First-principles data

GGA-PBEsol run on Bi2MgO4 (P4/ncc) finished: crystal density = 8.46 g/cc, decomposition energy (negative if stable) = 129 meV atom⁻¹
r2SCAN+rVV10 run on Y2CdSe4 (Pnma) finished: crystal density = 5.11 g/cc, decomposition energy (negative if stable) = 23 meV atom⁻¹, cohesive energy = 4.73 eV atom⁻¹
r2SCAN+U run on MoO3 (R3c) finished: crystal density = 4.51 g/cc, decomposition energy (negative if stable) = -35 meV atom⁻¹; vs experimental value: MoO3 (orthorhombic, Pnma): density = 4.71 g/cm³
r2SCAN+rVV10 run on SrLaCrGeO6 (F-43m) finished: crystal density = 6.58 g/cc, decomposition energy (negative if stable) = 18 meV atom⁻¹, cohesive energy = 6.00 eV atom⁻¹